First-principles data

We ran r2SCAN on ZnCd₃As₈ (space group P3̄m1) and found that its density of states within about 0.4 eV of the Fermi level is 0.360 states/eV per atom, its highest zone-centre vibration of the computed cell is 197.9 cm⁻¹ and its energy of mixing from CdAs2 and ZnAs2 in the P-3m1 structure is 10.34 meV/atom. We ran r2SCAN+SOC on Ga3N2Sb (space group Cm) and found that its density of states within about 0.4 eV of the Fermi level is 0.166 states/eV per atom. We ran LDA on HfSc3Ga4Sb4 (space group I4mm) and found that its density of states within about 0.4 eV of the Fermi level is 0.457 states/eV per atom. When Mn₂Pt₃Cu (space group P4/mmm) is calculated with r2SCAN, the density of states within about 0.4 eV of the Fermi level is 0.452 states/eV per atom, the shear modulus (Hill average) is 78.10 GPa, the Young's modulus (Hill average) is 205.3 GPa, the highest zone-centre vibration of the computed cell is 243.0 cm⁻¹, the largest spin moment on one atom is 4.089 μB and the Poisson's ratio (Hill average) is 0.315. When NbSe₂ (space group C2/m) is calculated with rVV10, the density of states within about 0.4 eV of the Fermi level is 0.578 states/eV per atom and the highest zone-centre vibration of the computed cell is 289.2 cm⁻¹. When cubic perovskite SrNiO₃ is calculated with LAK, the density of states within about 0.4 eV of the Fermi level is 0.814 states/eV per atom and the largest spin moment on one atom is 0.751 μB. When TaVIr2O8 (space group Immm) (+0.5% biaxial strain in the (001) plane) is calculated with HISS, the density of states within about 0.4 eV of the Fermi level is 0.099 states/eV per atom, the largest spin moment on one atom is 1.016 μB, the energy relative to the unstrained cell is 1.305 meV/atom and the mean in-plane stress, positive in tension is 3.868 GPa. When CaMg₂PdPt (space group Cmcm) is calculated with r2SCAN, the density of states within about 0.4 eV of the Fermi level is 0.338 states/eV per atom, the highest zone-centre vibration of the computed cell is 335.9 cm⁻¹ and the energy of mixing from CaMg2Pt2 and CaMg2Pd2 in the I4/mmm structure is -2.149 meV/atom. When SrCaNi₂Ag₂Si₄ (space group C222) is calculated with HISS, the density of states within about 0.4 eV of the Fermi level is 0.358 states/eV per atom, the shear modulus (Hill average) is 49.35 GPa, the Young's modulus (Hill average) is 126.7 GPa, the highest zone-centre vibration of the computed cell is 372.0 cm⁻¹, the Poisson's ratio (Hill average) is 0.284 and the longitudinal speed of sound in a polycrystal is 5.492 km/s. We ran r2SCAN on ZrPdAg (space group I4mm) and found that its density of states within about 0.4 eV of the Fermi level is 0.432 states/eV per atom. When Ag3AlB8 (space group P6/mmm) (on the lattice of Mg3AlB8) is calculated with HSE06, the density of states within about 0.4 eV of the Fermi level is 0.173 states/eV per atom. We ran rSCAN on Ti6Mn3Tl2In (space group Cmmm) and found that its density of states within about 0.4 eV of the Fermi level is 0.580 states/eV per atom.